First-principles data

Formula	System	Functional	Remark	Core-level Co 2p3/2 binding energy (from the Fermi level, calibrated to one measured line) [eV]
(111)-oriented CoSi2 with a bare surface ending in the atomic planes Si, Co, Si	Co atom (bonded to 4 C and Co, and to Si of the surface) of intact adsorbed Co2(CO)8, adsorbed at an areal density of 0.91/nm²	RPBE ΔSCF on r²SCAN+rVV10 geometries	its lab check passed, but had no case like this; its calibration, in a metal, may not carry over; at best metastable, as a reacted form is lower; less sure for a transition metal in a compound	780.35
bare Co(0001) slab	surface Co atom (bonded to 9 Co, and to O of the adsorbate; 0.1 Å above the adsorbate-free surface's top heavy atom) beside reacted WOCl4 (split into Cl3OW (on Co) and Cl (on Co)), adsorbed at an areal density of 1.19/nm²	PBEsol ΔSCF on r²SCAN+rVV10 geometries	its lab check passed, but had no case like this; its calibration, in a metal, may not carry over; other products may be lower; about the mean of a spin-split line	778.25